Calculations on MnAu$_8$Ga$_2$ in P-1 with r²SCAN yield a magnetic moment per atom of 0.42 Bohr magnetons per atom.

With r2SCAN+rVV10, we obtain for KEuHgBi in F-43m a magnetic moment per atom of 1.75 Bohr magnetons per atom.

With r2SCAN+rVV10, we obtain for Rb2NpCl8 in P-1 a magnetic moment per atom of 0.27 Bohr magnetons per atom.

Calculations on LaFeGe2 in Cmmm with r²SCAN yield a magnetic moment per atom of 0.00 Bohr magnetons per atom.

Calculations on Cs$_2$Au$_2$PaTe$_4$ in C2/m with r2SCAN+rVV10 yield a magnetic moment per atom of 0.00 Bohr magnetons per atom.

With r²SCAN, we obtain for LaTiPt$_2$Zn in I-4m2 a magnetic moment per atom of 0.10 Bohr magnetons per atom.

With r²SCAN, we obtain for Hf3FeAl12 in P4/mmm a magnetic moment per atom of 0.00 Bohr magnetons per atom.

With r²SCAN, we obtain for Ti$_2$PtGa$_3$ in P6$_3$/mmc a magnetic moment per atom of 0.00 Bohr magnetons per atom.

Calculations on Na3Li2PuO6 in C2/m with r2SCAN+U yield a magnetic moment per atom of 0.08 Bohr magnetons per atom.

With r2SCAN+U, we obtain for RaSrMn$_2$O$_6$ in P6$_3$/mmc a magnetic moment per atom of 0.00 Bohr magnetons per atom.

Calculations on Ba$_4$CeRh$_3$O$_{12}$ in C2/m with r²SCAN yield a magnetic moment per atom of 0.05 Bohr magnetons per atom.

Calculations on Mg$_3$Zr in P4/mmm with r²SCAN yield a magnetic moment per atom of 0.00 Bohr magnetons per atom.

With r2SCAN+U+rVV10, we obtain for LiTlMnBr$_4$ in I-4 a magnetic moment per atom of 0.00 Bohr magnetons per atom.

Calculations on Ca$_2$CoSn$_2$ in C2/m with r²SCAN yield a magnetic moment per atom of 0.00 Bohr magnetons per atom.

With r²SCAN, we obtain for MnNi$_2$Pd$_9$ in P4/mmm a magnetic moment per atom of 0.78 Bohr magnetons per atom.

Calculations on La$_2$Ru$_3$Zn in R-3m with r²SCAN yield a magnetic moment per atom of 0.00 Bohr magnetons per atom.